{"formula": "In5P3Sb2", "sg": "Imm2", "case": "+1.5% biaxial strain in the (001) plane", "xc": "DFT-HSE06", "calculated E_g [eV]": 0.27}
{"formula": "Cd7BeS6Se2", "sg": "P3m1", "case": "-1% biaxial strain in the (11-20) plane", "xc": "DFT (LDA)", "calculated E_g [eV]": 0.49}
{"formula": "SiSe2", "sg": "P-3m1", "case": "on the lattice of SiS2", "xc": "N12-SX", "calculated E_g [eV]": 0.78, "experiment": "unstrained SiSe2 (phase not stated): band gap 2.4 eV"}
{"formula": "YTa7O19 (yttrium heptatantalate)", "sg": "P-6c2", "case": "under biaxial strain of +1.5% in the (0001) plane, other dimensions fixed", "xc": "CAM-B3LYP", "calculated E_g [eV]": 7.83}